According to r2SCAN+rVV10, XeF2 on unpassivated, bare W(110) (coverage 0.88 per nm², reacted: split into Xe (on W) and 2 × F (on W), 2 Xe-F bonds opened) has a shortest Xe-W bond length between adsorbate and surface of 3.39 Å and a shortest F-W bond length between adsorbate and surface of 2.11 Å.
According to LAK on r2SCAN geometries, an In atom (neighbours O at 2.10, 2.15, 2.21, 2.26 and 2.29 Å; H at 1.85 Å; nearest metal In at 3.07 Å; 1.85 Å from the defect) at interstitial H (charge -1; as H on metal; nearest metals In at 1.8 Å, In at 1.9 Å, In at 2.6 Å, Zn at 3.2 Å and In at 3.6 Å) in a-InGaZnO4 model prepared by cooling at 270 K/ps (remark: such values missed their lab check, which had only other elements; a learned potential made the glass; usually not the lowest form at this charge) has a quadrupole coupling constant C_Q of ¹¹⁵In of 160 MHz and an EFG asymmetry parameter η of 0.73.